Calculated properties

r2SCAN+rVV10 run on amorphous HfO2 with 6.7 OH per nm², reaction O-H* + Hf(NMe2)4 → O-Hf(NMe2)3* + HNMe2 (Hf(NMe2)4 = tetrakis(dimethylamido)hafnium) at a full inhibitor layer of butyl(dimethylamino)dimethylsilane (bound by SiMe2(nBu)(NMe2) + H* → SiC6H15* + C2H7N; 2.5 per nm²), 1.19 nm² cell (remark: not checked against measurements; a surface atom is drawn up, over an unknown barrier; one patch of a glass that a learned potential made) finished: reaction energy to the adsorbed products, relative to the separated reactants = 1.24 eV